DFT results

formula & symmetry & method & adsorption energy ΔE_H calculated with HSE06+D4 [eV] \\
\hline
InTiSBr$_5$ (001) surface & P2$_1$ & the study of adsorption in HSE06+D4 (starting from r2SCAN+rVV10's structures) & -0.67 \\